Computed values

With GGA-PBEsol, we obtain for L12 FePd₃ (space group Pm3̄m, No. 221) (remark: without LO-TO splitting) a highest-frequency Γ mode without LO–TO splitting of 226 cm⁻¹.
With r²SCAN, we obtain for CsSbCl6 (space group R-3) (-2.4% biaxial strain in the (0001) plane) (remark: without LO-TO splitting) a highest-frequency Γ mode without LO–TO splitting of 327 cm⁻¹.